Calculations on GaAlAs2 (P-4m2) with C on 6.25% of the Al sites (6.8×10²⁰ cm⁻³) (ordered alloy, periodic array of neutral dopants, at the undoped r2SCAN lattice, no spin-orbit coupling) with r²SCAN (remark: not checked against measurements) yield a CBM weight on C of 1.6 % and a CB edge exchange splitting (minority spin minus majority spin) of 0.020 eV.